ZnInGaO4 [R3m, #160], hafnium atom occupying a gallium lattice site (Hf_{Ga}), chemical potentials referenced to the elemental phases by HSE06 (remark: a hybrid suits this metal reservoir poorly; not checked against measurements) → defect formation energy with EF halfway between the VBM and CBM -4.80 eV, lowest-formation-energy charge state at midgap 1 e, formation energy at the VBM for charge state +1 -6.32 eV
alpha-cristobalite SiO2 (101) surface carrying 4.9 × 10¹⁴ single silanols/cm², band of the symmetric C-H stretch of CH3 bonded to N (2 modes per cell) at the reacting site after the step O-Hf(C5H5)(NMe2)2* → O-HfH(C5H5)(NMe2)* + MeN=CH2 (earlier: HfCp(NMe2)3 binds at O-H and loses NMe2 as HNMe2), simulation cell of 1.6 nm² by PBEsol (remark: such values missed their lab check in r2SCAN+rVV10; the product may have lower forms) → intensity-weighted harmonic frequency ΣI_iω_i/ΣI_i 2891 1/cm
rhombohedral LaAlO3 [R-3c, #167], titanium interstitial (Ti_{i}) by r2SCAN with HSE06 band edges (remark: a lower state may be missing) → no-phonon line energy for hole trapping by the defect in charge state +2 3.07 eV, relaxation energy E_rel (hole capture, initial charge +2) 0.89 eV, average phonon energy for hole capture in charge state +2 51 meV, classical barrier for nonradiative hole capture in charge state +2 1.34 eV, free-to-bound emission linewidth at 300 K (hole capture in charge state +2) 0.58 eV
amorphous SiBCN with 8% H (modelled as Si28B24N54C8H10), reaction Si-C + HF → Si-F + H-C of one molecule with one Si-C bond, at one 1.82 Å bond picked for a low transition state, with the attacked Si bonded to 3 N and 1 C, and the leaving C to 1 B and 2 Si at angles of 106° and 133° to the bond by PBE0-D3(BJ) on r2SCAN+rVV10 geometries (remark: the glass is a bond-switching model; this glass's gap and easiest reactions may be those of defects; the attacked bond doesn't fully break) → theoretical Eg(Γ) at the transition state 4.55 eV, theoretical product-state energy gap of the cell at the Gamma point 4.32 eV
O-site N dopant in amorphous InGaZnO (In/Ga/Zn = 4/2/3), charge -1, as a nitride ion, with N bonded to Ga at 1.88 Å, Ga at 1.91 Å, In at 2.12 Å, In at 2.35 Å by r2SCAN (remark: a learned potential made the glass) → highest local vibrational mode frequency of the defect (harmonic, frozen host) 671 1/cm, QTAIM charge of that N atom -1.58 e
(100)-oriented Si0.5Ge0.5 with a 2×1 surface whose dimer atoms each carry one H, etch step (*Si)SiF3 + HF(g) + H2O(g) → *SiH + H2O(g) + SiF4(g) (HF breaking the last Si-Si back bond, with H2O as the proton's relay; once the site has reacted with 2 HF), cleaving the 2.33 Å bond of the Si initially bound to F (1.58, 1.59, 1.59 Å) and a second Si (2.33 Å), 1.22 nm² slab cell by RPBE//r2SCAN+rVV10 (remark: not checked against measurements; one random arrangement of the alloy) → total binding energy of the two coadsorbed reactants relative to the free molecules and surface (negative if bound) -0.34 eV
reaction HCHO* → CH2* + O* on Si-terminated ZrSi2(021) (axes c < a < b) by rev-vdW-DF2 → C-O separation at the saddle point for the dissociating bond 1.66 Å, abs(ν_imag) at the TS, rigid slab 444 1/cm, q_Bader(ads) at the TS -1.47 e, ΔZPE‡ (forward) -0.07 eV
Rb4Au7Sn2 [R-3m, #166], r2SCAN-relaxed structure by HSE06 + Boltzmann transport with a constant mean free path (remark: the same calculation in r2SCAN missed its lab check) → apparent carrier density 1/(e·abs(⟨RH⟩)) at 295 K 0.387 ×10²² cm⁻³, Hall mobility μH at 295 K per nanometer of mean free path 3.35 cm² V⁻¹ s⁻¹
PCl3 adsorbed on the clean Co(0001) surface, molecular adsorption, coverage 1.19 nm⁻² by r2SCAN+rVV10 (remark: at best metastable, as a reacted form is lower in r2SCAN+rVV10) → substrate deformation energy E_def,sub 0.06 eV, E_def(adsorbate) 0.08 eV, interaction energy between the distorted adsorbate and distorted surface -1.97 eV, nonlocal vdW term of the adsorption energy -0.49 eV, ZPE change on adsorption 0.01 eV, harmonic wavenumber of the highest-frequency adsorbate mode 498 1/cm
HN(CH3)2 on clean Cu(111), molecular adsorption, coverage 1.14 nm⁻² by r2SCAN+rVV10 → shortest N-Cu bond length between adsorbate and surface 2.12 Å, maximum change in C–N bond length upon adsorption 0.020 Å
Mo3Si [Pm-3n, #223], oxygen interstitial (O_{i}), another low-lying interstitial site, oxygen adjacent to 1 silicon and 3 molybdenum atoms, 1.25 Å from the nearest silicon position in the perfect crystal by RPBE on rescaled r2SCAN geometries (remark: not checked against measurements) → ΔE without ZPE vs. the lowest-energy r2SCAN site (O next to 1 Si and 3 Mo) 0.15 eV
gaseous GaHMe, name: hydrido(methyl)gallium by ωB97M-V//ωB97X-D3(BJ) → proportion of Ga 4p character in the extra electron's orbital in the optimised anion structure 46 %, proportion of Ga 4s character in the extra electron's orbital in the optimised anion structure 28 %, proportion of H 1s character in the extra electron's orbital in the optimised anion structure 11 %, proportion of C 2p character in the extra electron's orbital in the optimised anion structure 10 %, excess-electron orbital weight outside the occupied free-atom shells (relaxed anion) 4 %, rms radius of the anion orbital holding the extra electron after geometry relaxation 2.1 Å
amorphous HfO2 with 6.7 OH per nm², reaction O-H* + HfCl4 → O-HfCl3* + HCl at a full inhibitor layer of (dimethylamino)trimethylsilane (bound by SiMe3(NMe2) + H* → SiC3H9* + C2H7N; 2.5 per nm²), 1.19 nm² cell by rev-vdW-DF2//r2SCAN+rVV10 (remark: not checked against measurements; one patch of a glass that a learned potential made) → ETS relative to the separated reactants 0.07 eV, transition-state energy relative to the adsorbed state 0.87 eV, ΔETS, inhibited minus uninhibited surface, each at its best site 1.39 eV, ΔE_rxn (separated reactants → adsorbed products) -0.16 eV, energy of the separated products relative to the separated reactants -0.06 eV
clean TiN(100), reaction [C5H4N]* + Mo(PhEt)2 → [C5H4N]Mo(PhEt)* + PhEt (Mo(PhEt)2 = bis(ethylbenzene)molybdenum) at a full inhibitor layer of pyridine (bound by pyridine → C5H4N* + ½ H2; 4.5 per nm²), less one molecule per cell,, supercell area of 1.78 nm² by optB88-vdW//r2SCAN+rVV10 (remark: not checked against measurements; a structure isn't fully relaxed; from a constrained structure, not a true saddle) → ETS relative to the separated reactants 1.67 eV
cyclo[CH2CH2CH2CH2CH2](ads) on Ru(0001) by r2SCAN+rVV10//rev-vdW-DF2 (remark: the same calculation in rev-vdW-DF2 missed its lab check on binding energies) → G_ads (harmonic), 10 Pa, 200 °C 0.35 eV, G_ads (harmonic), 10 Pa, 300 °C 0.60 eV, G_ads (harmonic), 10 Pa, 400 °C 0.84 eV
F/Si(100)-(2×1) with F-Si-Si-F dimers, etch step (*Si)2(*SiF)SiF + HF(g) → (*Si)2SiF2 + *SiHF (HF breaking the Si-Si dimer bond; doped with P; P in place of a subsurface Si, two bonds from the site), in-plane cell area of 1.18 nm² by RPBE//r2SCAN+rVV10 (remark: r2SCAN+rVV10 missed its lab check on barriers; a state is metallic, and so sensitive to the k-mesh; for very heavy doping, and the dopant's effect is uncertain by about 0.1 eV) → ΔE‡ relative to the adsorbed reactants 1.49 eV, TS energy relative to isolated reactants 1.48 eV, reverse barrier 2.28 eV
bixbyite In2O3 [Ia-3, #206], hydrogen-vacancy pair (H_{i}–V_{O}), charge +1, C1 symmetry, local vibrational mode: the highest of 3 by PBEsol at r2SCAN's lattice (remark: the H fills the vacancy) → harmonic wavenumber 1022 1/cm
free-standing (001) slab of polar orthorhombic (Pca21) ZrO2 with 12 cation layers, c as the polar axis, uptake of 2 H2O per surface plus transfer of 1 H⁺ from the positive to the negative surface, cell area 27 Å² by r2SCAN+rVV10 (remark: not checked against measurements) → mean cation q_Bader (cation layer 1 from the +P face) 2.69 e, mean cation q_Bader (cation layer 2 from the +P face) 2.68 e, mean cation q_Bader (cation layer 3 from the +P face) 2.68 e, mean cation q_Bader (cation layer 4 from the +P face) 2.68 e, mean cation q_Bader (cation layer 5 from the +P face) 2.68 e, mean cation q_Bader (cation layer 6 from the +P face) 2.68 e
a regular O atom (as a self-trapping site) near the interface of amorphous HfO2 on amorphous In3GaZn2O8, 5.3 Å into the amorphous HfO2 from interface 2, at a site bonded to 2 Hf by HSE06 (remark: one site in one model; the carrier is trapped on other atoms nearby) → net spin magnetic moment in charge state +1 1 μ_B, maximum Hirshfeld spin moment on a single atom (O), charge state +1 0.76 μ_B
N on O's site in amorphous In-Ga-Zn oxide (In:Ga:Zn = 2:1:1), at an O site originally bonded to In at 2.02 Å, In at 2.06 Å, In at 2.12 Å by HSE06 (relaxed in HSE06) (remark: a learned potential made the glass; not checked against measurements, and a related check on crystals missed; one site in one model) → correlation energy U including structural relaxation -0.32 eV
gas-phase ion-pair formation e⁻ + Zr(CH2tBu)Cl3 → ZrCl3⁻ + CH2tBu⁺ (rearranged) + e⁻ by PBE0-D3(BJ)//ωB97X-D3(BJ) (remark: not checked against measurements; a ground state's spin is unsure) → 0 K thermochemical limit for the reaction 7.97 eV
amorphous Ta2O5 surface with an OH density of 4.7 nm⁻², H2O adsorbed on a full inhibitor layer of aniline (bound by aniline + OH* → C6H6N* + H2O; 3.9 per nm²), supercell area of 1.27 nm² by rev-vdW-DF2//r2SCAN+rVV10 (remark: r2SCAN+rVV10 missed its lab check on layers' densities and losses; one patch of a glass that a learned potential made; the slab has a lower form) → molecular ΔE_ads (negative for binding) -0.79 eV
isolated Cl⁰–Ru⁰ atom pair, lowest state identified, atoms colliding head-on, vs. initial relative kinetic energy by scalar-relativistic ωB97M-V (remark: not checked against measurements) → distance of closest approach at 1 eV 1.680 Å, distance of closest approach at 3 eV 1.615 Å, distance of closest approach at 10 eV 1.468 Å, distance of closest approach at 30 eV 1.262 Å, distance of closest approach at 100 eV 1.012 Å, distance of closest approach at 300 eV 0.793 Å
amorphous oxide with a metal composition of In:Ga:Zn = 10:1:1, In atom (bonded to 6 O at 2.05 to 2.28 Å), pristine, quenched model 2 by r2SCAN with semicore states (remark: such values missed their lab check, which had only other elements; a learned potential made the glass) → indium-115 quadrupolar coupling C_Q -331 MHz
an isolated pair of neutral V and Pd atoms, lowest electronic state found, head-on collision, by centre-of-mass energy by scalar-relativistic ωB97M-V (remark: not checked against measurements) → distance of closest approach at 1 eV 1.772 Å, distance of closest approach at 3 eV 1.664 Å, distance of closest approach at 10 eV 1.472 Å, distance of closest approach at 30 eV 1.268 Å, distance of closest approach at 100 eV 1.026 Å, distance of closest approach at 300 eV 0.808 Å
MoO(NH3)Cl3* dissociation to MoO(NH3)Cl2* and Cl* on the Mo/N termination of β-Mo2N(001) by optB88-vdW//rev-vdW-DF2 (remark: this method puts whole depositions too far uphill) → ΔE_rxn (species adsorbed separately) 0.07 eV
hydrogenated amorphous silicon nitride (SiN:H) with 20% H (modelled as Si44N62H26), reaction Si-N + H2S → Si-SH + H-N of one molecule with one Si-N bond, at one 1.75 Å bond picked as typical, with the attacked Si bonded to 4 N, and the leaving N to 3 Si at angles of 112° and 124° to the bond, at the transition state by r2SCAN+rVV10 (remark: the glass is a bond-switching model; other bonds change too; the attacked bond doesn't fully break) → QTAIM charge of the attacked Si center 3.07 e, QTAIM charge of the leaving N atom -2.11 e, AIM charge on the sulfur atom from the reactant molecule -0.45 e, atoms-in-molecules (AIM) net charge of the transferred hydrogen 0.33 e
an isolated pair of neutral Se and Au atoms, lowest electronic state found, relative to the separate atoms by scalar-relativistic LDA (remark: not checked against measurements) → pair interaction energy at an interatomic distance of 0.35 Å 9181.0 eV, pair interaction energy at an interatomic distance of 0.4 Å 6317.0 eV, pair interaction energy at an interatomic distance of 0.45 Å 4456.6 eV, pair interaction energy at an interatomic distance of 0.5 Å 3174.1 eV, pair interaction energy at an interatomic distance of 0.6 Å 1670.1 eV, pair interaction energy at an interatomic distance of 0.7 Å 948.8 eV
an isolated pair of neutral Sc and Tl atoms, lowest electronic state found, head-on collision, by centre-of-mass energy by scalar-relativistic LDA (remark: not checked against measurements; lacks spin-orbit coupling, which matters here) → distance of closest approach at 1 eV 2.083 Å, distance of closest approach at 3 eV 1.947 Å, distance of closest approach at 10 eV 1.711 Å, distance of closest approach at 30 eV 1.446 Å, distance of closest approach at 100 eV 1.140 Å
Ir(111) with adsorbed CF3C(O)O by RPBE//rev-vdW-DF2 (remark: the same calculation in rev-vdW-DF2 missed its lab check) → formation energy relative to H2O(g), CH4(g), HF(g) and H2(g) 5.25 eV
supported cluster of 5 rhodium atoms on bare β-Si3N4(0001), lowest-energy geometry found, no chemical reaction with the support by r2SCAN+rVV10 (remark: this method missed its lab check; the surface is metastable, as it has a lower form; the flat form isn't level) → energy gain per atom on clustering of isolated adatoms (positive if clustering is favorable) 0.11 eV, energy required to detach a single atom from the cluster onto the bare surface as an isolated adatom 0.11 eV, per-atom energy with the bulk metal as zero 0.64 eV, binding energy per atom relative to free atoms (positive = bound) 5.15 eV, fragmentation energy into adsorbed clusters of 3 and 2 atoms -0.53 eV
electron attachment to an isolated Co(CO)(NO)(N2) molecule with dissociation into neutral Co(CO)(N2) and the NO⁻ anion by B2GP-PLYP-D3(BJ)//ωB97X-D3(BJ) (remark: not checked against measurements; the double hybrid and the other functionals disagree; spin-contaminated) → 0 K thermochemical limit for the reaction 0.55 eV